{"compound": "BaAl2Se4", "space_group": "Cccm", "method": "HSEsol", "atomic volume [A^3/atom]": 28}
{"compound": "orthorhombic zinc tin nitride", "space_group": "Pna2_1", "method": "r2SCAN+rVV10", "atomic volume [A^3/atom]": 13}